First-principles data

Q: What does GGA-PBEsol give for ordered In0.2Ga0.8As in I-4 (remark: doubtful: the gap is so narrow that the bands may be inverted)?
A: The CBM effective mass is 0.01 mₑ.

Q: What does GGA-PBEsol give for Mg4O7Zn3 in Cm (under uniaxial strain of -3% in the [001] direction)?
A: The CBM effective mass is 0.28 mₑ.

Q: What does GGA-PBE give for Y2TaNbO8 in C222 (-1.2% uniaxial strain along [001]) (remark: doubtful)?
A: The CBM effective mass is 0.50 mₑ.

Q: What does r²SCAN give for Al3AsP2 in P3m1?
A: The CBM effective mass is 0.33 mₑ.